HSE06 on r²SCAN geometries run on a-InGaZnO4 obtained at a quenching rate of 270 K ps⁻¹, O atom (bonded to 1 In, 1 Ga and 1 Zn; 2.93 Å from the defect) at interstitial H (charge -1; as H on metal; nearest metals Ga at 1.6 Å, Zn at 3.0 Å, In at 3.0 Å, Zn at 3.1 Å and Ga at 3.2 Å) (remark: such values missed their lab check; a learned potential made the glass; usually not the lowest form at this charge; includes a lasting rearrangement of the glass) finished: ¹⁷O quadrupole coupling constant (C_Q) = 4.98 MHz